First-principles data

## HfTi2AlC4 (space group Pmmm, #47)
PET-OMAD-S (machine-learned potential) results
average volume per atom: 10.5 A^3/atom

## ScIrGa2 (space group Cmcm), +3% uniaxial strain along [010], other dimensions held
DFT-PBEsol results
frequency of the lowest Γ-point optical mode (negative values denote imaginary frequencies): 61.40 1/cm

## HgZnS2 (space group Pna21, #33)
hybrid DFT (HSE06) results
lattice parameter a: 6.913 Å
b lattice parameter: 8.019 Å
cell parameter along the c axis: 6.559 Å
D_calc: 6.030 g/cm3
⟨dNN⟩: 2.402 Å
distance from zinc to the closest atom in its first coordination shell: 2.348 Å

## Ti2W3 (space group R-3m, #166), +3% biaxial strain in the (0001) plane
EAM (force field) results
E_strain: 36.62 meV/atom
mean biaxial stress (tension positive): 11.38 GPa